Calculated properties

When the reaction Ru(PF2)(PF3)2* → Ru(PF3)2* + PF2* on Ru(0001) is calculated with harmonic transition-state theory on rev-vdW-DF2 (remark: this method missed its lab check on barriers; a ligand is bound by another atom than usual), the log10 of the backward rate constant in s⁻¹ (300 °C, per site at unit coverages) is 8.2.